DFT results

Compound, System, Functional, Remark, Ga 2p3/2 binding energy shift relative to the substrate peak [eV], Ga 2p3/2 BE shift from the substrate line (initial-state part only) [eV], Final-state (screening) contribution to the Ga 2p3/2 binding energy shift from the substrate line [eV]
amorphous InGaZnO4 with 6.9 OH per nm², "surface Ga atom (bonded to 3 O, and to N of the adsorbate; 1.0 Å below the adsorbate-free surface's top heavy atom) beside the adsorbed product of the step O-H* + Ti(NMe2)4 → O-Ti(NMe2)3* + HNMe2, coverage 0.86 per nm²", r2SCAN ΔSCF on r2SCAN+rVV10 geometries, "its lab check passed, but had no case like this; one small patch, and a learned potential made the glass; the surface is metastable, as it has a lower form; the product may have lower forms", 0.20, 0.02, 0.18